Simulation summary

crystal; space group; method; result
GeXe15N16H16O48F32; Cm; r2SCAN+D4; "theoretical density 3.27 g cm⁻³; ΔE vs. competing phases 166 meV per atom"
titanite-type CaAlTaO5; -; r2SCAN; "theoretical density 5.41 g cm⁻³; ΔE vs. competing phases 7 meV per atom; E_coh per atom 6.80 eV atom⁻¹"